Computed values

3C-SiC in F-43m, Er on Si's site, neutral, 1 unpaired electron by r2SCAN + T-matrix (remark: not checked against measurements; leaves out scattering by the defect's spin or reorientation) -> lowest resonant phonon-scattering frequency (sharp or broad, from the scattering phase shifts) 2.7 THz
rhombohedral indium gallium zinc oxide (ZnInGaO4) in R3m, No. 160, substitutional beryllium impurity at the gallium site, ordered model, charge +1 by r2SCAN + T-matrix (remark: not checked against measurements; the defect's scattering is probably a little low; a charged defect's resonance can depend on the cell's size; the real, disordered material conducts heat much less well) -> lowest resonant phonon-scattering frequency (sharp or broad, from the scattering phase shifts) 2.2 THz